Simulation summary

Q: What does r²SCAN+rVV10 give for Sb2Se [No. 164]?
A: The average frequency weighted by the Sb partial VDOS is 101 1/cm and the average frequency weighted by the Se partial VDOS is 106 1/cm.

Q: What does DFT (r2SCAN) give for CaBiO(PO4) [No. 2]?
A: The average ħω_LO is 57 meV.

Q: What does DFT (r2SCAN) give for YAs3O9 [No. 9]?
A: The spontaneous electric polarisation (Ps) is 2.0 μC/cm2, the upper bound on the polarization switching barrier is 23.3 meV per atom, the upper bound to the double-well depth of the polar distortion is 23.3 meV per atom, the upper bound on the ideal switching field is 178 MV/cm and the excess energy of the non-polar reference phase over the polar crystal is 23.3 meV per atom.

Task: estimate the r²SCAN+U result for MoF3 [R-3c] (at 300 K).
Answer: a-axis lattice thermal conductivity 7.3 W/(m·K), phonon thermal conductivity along b 7.3 W/(m·K) and κph ∥ c 13 W/(m·K)